With SCAN+rVV10, we obtain for YAsO3 in R3m an enthalpy of formation of -2.69 eV/atom. Calculations on Ba2Au in I4/mmm with hybrid DFT (HSE06) yield an enthalpy of formation of -0.48 eV/atom. Calculations on AgTeF6 in Fm-3m with SevenNet-0 (machine-learned potential) yield a bulk elastic modulus of 33 GPa. With SevenNet-l3i5 (machine-learned potential), we obtain for SrTaNO2 in P4mm an elastic stiffness coefficient c44 of 82.85 GPa, a VRH Poisson's ratio of 0.264, an aggregate compressional wave velocity V_P of 5.549 km/s, a transverse elastic wave velocity in the polycrystal of 3.143 km/s and an elastic-constant Debye temperature T_D of 434.6 K. Calculations on In7NAs6 in R3m (using the In7NP6 cell parameters) with DFT (r2SCAN) yield a density of states within about 0.4 eV of the Fermi energy of 0.059 states/eV per atom. Calculations on BaSrGa2Ge2 in P4mm with hybrid DFT (HSE06) yield an enthalpy of formation of -0.39 eV/atom. Calculations on ordered AlP0.5As0.5 in Pmc21 (+1% strain applied along the [100] axis) with hybrid DFT (HSE06) yield a theoretical E_gap of 2.39 eV. Calculations on ZnGa2S2Te2 in P1 with DFT-LDA yield a hole effective mass (harmonic mean over directions) of 0.280 m0. Calculations on AlHfPd2 in P4/mmm with DFT (PBEsol) yield a volume per atom of 15.6 Å3/atom. With rigid-ion Morse (force field), we obtain for BaSr5Si2O10 in Fmm2 (-2.4% equibiaxial strain in (001)) a volume per atom of 14.9 Å3/atom. Calculations on Sc4AsS3 in I4/mmm with hybrid DFT (HSE06) yield a theoretical E_gap of 0.00 eV. With DFT (PBEsol), we obtain for Nb8AlGaGe2 in P422 an elastic-constant Debye temperature T_D of 450.2 K. Calculations on W2Mo2Si7Ge in I4mm (at a pressure of 4.5 GPa) with hybrid DFT (HSE06) yield a volume per atom of 13.2 Å3/atom. Calculations on K4GaBr5 in I4 with PET-OMat-S (machine-learned potential) yield an enthalpy of formation of -1.63 eV/atom. Calculations on sodium tetraiodoaluminate in I-4 (using the CuAlI4 cell parameters) with DFT (r2SCAN) (remark: without LO-TO splitting) yield a highest phonon wavenumber at q = 0 (without LO–TO splitting) of 346 cm-1. Calculations on Pb4HgS3Se2 in I4mm with PET-OMat-S (machine-learned potential) yield an enthalpy of formation of -0.44 eV/atom. Calculations on CsAlSbH in R3m with PBEsol on HSE06 bands + spin-orbit coupling yield a 300 K electron mobility averaged over x, y and z of 108.9 cm²/Vs, an electron mobility in the ab plane at 300 K of 152.5 cm²/Vs, an electron mobility along the c axis at 300 K of 21.62 cm²/Vs, a direction-averaged hole drift mobility at 300 K of 88.64 cm²/Vs, a basal-plane hole mobility at 300 K of 132.7 cm²/Vs and a μ_h,c (300 K) of 0.550 cm²/Vs. Calculations on ordered Li3Sb0.5As0.5 in P4/mmm (m/n superlattice, m = 1, n = 1) with PET-OMAD-S (machine-learned potential) yield a bulk elastic modulus of 35 GPa. With OFR2, we obtain for YPd5Si in P4/mmm a volume per atom of 16.1 Å3/atom. Calculations on Nb4Rh4BiSb3 in P-43m with PET-OMat-S (machine-learned potential) yield an enthalpy of formation of -0.25 eV/atom. Calculations on ScPt5Si in P4/mmm with DFT (r2SCAN) yield a ρ(300 K) of 9.8 uOhm cm. Calculations on Ta3Ru in P4/mmm with PET-OMat-S (machine-learned potential) (remark: without LO-TO splitting) yield a highest phonon wavenumber at q = 0 (without LO–TO splitting) of 194 cm-1. Calculations on ZnSb2 in I4122 (using the CdSb2 cell parameters) with DFT (r2SCAN) yield a density of states within about 0.2 eV of the Fermi energy of 0.196 states/eV per atom. Calculations on Cs2HfBr4I2 in I4/mmm with DFT (r2SCAN) yield a theoretical E_gap of 3.03 eV.